Computed values

## dissociation of adsorbed CH2CHCH into adsorbed CH2CHC and H on Ru(0001)
r2SCAN+rVV10//rev-vdW-DF2 results
remark: the same calculation in rev-vdW-DF2 missed its lab check
forward barrier Ea,fwd, referenced to the adsorbed reactant: 0.23 eV

## H2* → 2 H* on F-precovered Mo(321) (10.8 F/nm²), cell cross-section 1.11 nm^2
RPBE//rev-vdW-DF2 results
forward barrier Ea,fwd, referenced to the adsorbed reactant: 0.60 eV
reverse reaction barrier with respect to separately adsorbed products: 0.86 eV
ETS − E(gas-phase reactant): 0.62 eV

## the reaction CHCHCHCHCH* → CHCHCHCHC* + H* on Rh(111)
RPBE//rev-vdW-DF2 results
forward barrier Ea,fwd, referenced to the adsorbed reactant: 0.37 eV